| Crystal | Symmetry | Case | Functional | Remark | Result |
|---|---|---|---|---|---|
| NbAl3 | I4/mmm | Sb migration by the vacancy mechanism, on Al's site, paired with a vacancy of Al | r²SCAN | not checked against measurements | impurity–vacancy binding energy (positive if attractive) 0.84 eV |
| hydroxylated (0001) surface of α-Al2O3 at a bridging OH coverage of 15.3 nm⁻² | - | band of the O-H stretch of weakly hydrogen-bonded OH bonded to two Al (the higher in wavenumber of 2 such; one mode per cell) at the reacting site after the step O-SiMe3* + Al2Me6 → O-Al2Me5* + SiMe4 (earlier: SiMe3(NMe2) binds at O-H and loses NMe2 as HNMe2), 1.4 nm² cell | GGA-PBEsol | the product may have lower forms | average bond length for the stretching mode 0.969 Å |
| ordered Hf0.5Zr0.5O2 | Pc | lanthanum–yttrium complex (La_Zr–Y_Zr), polar orthorhombic phase, Hf and Zr in alternate (001) planes, charge -1, spin 1/2, about C1 symmetry, nucleus: Hf with 7 O at 2.03 to 2.29 Å, 4.04 Å from the atom with the most spin | DD-PBE0 on HSE06 geometries | this charge is never the stable one; the isotropic part lacks core polarization | isotropic hyperfine coupling constant of ¹⁷⁷Hf 18.3 MHz; axial part (A∥ − A_iso)/2 of the ¹⁷⁷Hf hyperfine tensor 4.83 MHz |
| OH-terminated m-HfO2(-111) (terminal OH: 2.3 nm⁻², bridging OH: 2.3 nm⁻²) | - | Si atom (bonded to 2 C and Cl, and to O of the surface) of intact adsorbed SiMe2Cl2, coverage 0.76 per nm² | HSE06 ΔSCF on r²SCAN+rVV10 geometries | not checked against measurements; partly dissociated, with a bond stretched by over 18%; at best metastable, as a reacted form is lower | core-level Si 2p3/2 binding-energy shift (relative to Si bonded to 2 C and 2 Cl in gaseous SiMe2Cl2) -0.83 eV |